Simulation summary

| crystal | symmetry | case | method | remark | result |
|---|---|---|---|---|---|
| ordered SnS₀.₅Se₀.₅ | P2₁/m, #11 | sheet, 1 layer | vdW-DF-cx | - | calculated direct gap E_g,dir 1.127 eV |
| HgCd₂SSe₂ | Imm2, #44 | (100)-oriented surface, 6.4 Å film | DFT-PBEsol | - | calculated direct gap E_g,dir 1.174 eV |
| HfZr2N3 | P-3m1 | - | AM05 | - | electronic density of states near the Fermi level (within about 0.4 eV) 0.309 states/eV per atom |
| PbSnBa₂O₆ | I4/m, #87 | (100)-oriented surface, 5.9 Å film | PBE0@PBE | - | conduction band minimum below the vacuum level 3.65 eV |
| Sn₂SiGe₃ | P3m1, #156 | - | DFT-PBEsol | - | lattice parameter along the a axis 4.187 Å; unit-cell edge length c 10.30 Å |
| chalcopyrite ZnGeAs₂ | - | (110)-oriented surface, 6.1 Å film | DFT-PBEsol | - | surface energy 0.74 J m-2 |
| K₂Se₃ | Cmc2₁, #36 | - | DFT-PBE | doubtful: it includes the strain energy of another functional's geometry | heat of formation -0.80 eV per atom |
| phenacite-type Ge₃N₄ | - | neutral N-site vacancy (V_N) (site 1 of 2), 28-atom cell | DFT-PBE | - | average nearest-neighbor outward relaxation at the defect site -0.094 Å; maximum atomic displacement in the host lattice 0.095 Å |
| La₄N₃H₃ | P2/m, #10 | (100)-oriented surface, 6.0 Å film | DFT-PBE | doubtful: it includes the strain energy of another functional's geometry | surface energy 0.74 J m-2 |
| HgSnSe₂ | Cm, #8 | sheet, 2 layers | HSE06@PBE | - | conduction band minimum below the vacuum level 4.39 eV |
| Al2NP | R3m | (11-20) surface, 6.9 Å film | DFT-PBE | - | surface energy 0.46 J m-2 |
| PtLi₂F₆ | P4₂/mnm, #136 | (001)-oriented surface, 13.7 Å film | DFT-PBEsol | - | valence band maximum below the vacuum level 6.92 eV |
| B2 FeRh | Pm-3m | (110) surface, 8.4 Å film | RPBE | doubtful: it includes the strain energy of another functional's geometry | surface energy 1.79 J m-2 |
| Bi₂Sb₂Se₃Te₃ | Cm, #8 | - | DFT (LDA) | doubtful: the gap is so narrow that the bands may be crossed or inverted | calculated electronic band gap 0.12 eV |
| Hf₂GeSiO₈ | I4̄, #82 | - | mBJ | - | conduction-band effective mass 1.49 mₑ |
| PdPtSi₂ | P2₁/m, #11 | (010)-oriented surface, 5.3 Å film | DFT (LDA) | - | mean nearest-neighbour (NN) spacing 2.372 Å; film thickness measured between the outermost atomic centers 3.426 Å; minimum distance between any two atoms 2.348 Å |